With transition-state theory on rev-vdW-DF2//r²SCAN+rVV10, we obtain for (cyclopentadienyl)tris(dimethylamido)hafnium adsorbed on a full inhibitor layer of 2,2,6,6-tetramethyl-3,5-heptanedione (enol) (bound by Hthd → C11H19O2* + ½ H2; 1.3 per nm²), less one molecule per cell, on Cu(111) (clean surface) (1.48 nm² periodic slab model) (remark: not checked against measurements; with estimated vibrations) a Arrhenius activation energy of molecular desorption (250 °C) of 1.09 eV, a log10 of the rate constant of molecular desorption in s⁻¹ (150 °C) of 6.1, a log10 of the rate constant of molecular desorption in s⁻¹ (250 °C) of 8.6 and a log10 of the rate constant of molecular desorption in s⁻¹ (350 °C) of 10.3.